r2SCAN meta-GGA run on NbRhCu in I4mm finished: plasma frequency = 3.59 eV, √⟨v_F²⟩ = 3.03 ×10⁵ m/s, interconnect figure of merit ρλ = 12.8 ×10⁻¹⁶ Ω m², min. plasma freq. = 3.24 eV, maximum Drude plasma frequency = 3.75 eV, figure of merit ρλ along the optimal transport axis = 12.8 ×10⁻¹⁶ Ω m²
r2SCAN meta-GGA run on intermetallic Ta2Ni2Ir in No. 127 finished: plasma frequency = 3.39 eV, √⟨v_F²⟩ = 4.44 ×10⁵ m/s, interconnect figure of merit ρλ = 19.3 ×10⁻¹⁶ Ω m², min. plasma freq. = 2.46 eV, maximum Drude plasma frequency = 4.73 eV, figure of merit ρλ along the optimal transport axis = 10.2 ×10⁻¹⁶ Ω m²
r2SCAN meta-GGA run on intermetallic PdAgZn14 in No. 123 finished: plasma frequency = 7.58 eV, √⟨v_F²⟩ = 10.5 ×10⁵ m/s, interconnect figure of merit ρλ = 9.95 ×10⁻¹⁶ Ω m², min. plasma freq. = 7.13 eV, maximum Drude plasma frequency = 7.80 eV, figure of merit ρλ along the optimal transport axis = 9.58 ×10⁻¹⁶ Ω m²
r2SCAN meta-GGA run on Hf3RhPd2Ga3 in P-6 finished: plasma frequency = 3.14 eV, √⟨v_F²⟩ = 5.39 ×10⁵ m/s, interconnect figure of merit ρλ = 28.1 ×10⁻¹⁶ Ω m², min. plasma freq. = 0.79 eV, maximum Drude plasma frequency = 5.33 eV, figure of merit ρλ along the optimal transport axis = 9.88 ×10⁻¹⁶ Ω m²
r2SCAN meta-GGA run on intermetallic Ni2IrCu in No. 65 finished: plasma frequency = 5.70 eV, √⟨v_F²⟩ = 3.92 ×10⁵ m/s, interconnect figure of merit ρλ = 6.81 ×10⁻¹⁶ Ω m², min. plasma freq. = 4.87 eV, maximum Drude plasma frequency = 6.75 eV, figure of merit ρλ along the optimal transport axis = 5.20 ×10⁻¹⁶ Ω m²
r2SCAN meta-GGA run on intermetallic Ta6Mn5Fe in No. 71 finished: plasma frequency = 3.38 eV, √⟨v_F²⟩ = 3.61 ×10⁵ m/s, interconnect figure of merit ρλ = 19.2 ×10⁻¹⁶ Ω m², min. plasma freq. = 3.34 eV, maximum Drude plasma frequency = 3.44 eV, figure of merit ρλ along the optimal transport axis = 17.7 ×10⁻¹⁶ Ω m²
r2SCAN meta-GGA run on Y5PdSe4 (yttrium palladium selenide) in No. 12 finished: plasma frequency = 2.48 eV, √⟨v_F²⟩ = 3.30 ×10⁵ m/s, interconnect figure of merit ρλ = 30.1 ×10⁻¹⁶ Ω m², min. plasma freq. = 1.74 eV, maximum Drude plasma frequency = 2.82 eV, figure of merit ρλ along the optimal transport axis = 23.9 ×10⁻¹⁶ Ω m²
r²SCAN+U+rVV10 run on SnMoO2 (tin molybdenum oxide) in No. 13 finished: plasma frequency = 5.81 eV, √⟨v_F²⟩ = 13.2 ×10⁵ m/s, interconnect figure of merit ρλ = 19.3 ×10⁻¹⁶ Ω m², min. plasma freq. = 0.50 eV, maximum Drude plasma frequency = 7.21 eV, figure of merit ρλ along the optimal transport axis = 12.7 ×10⁻¹⁶ Ω m²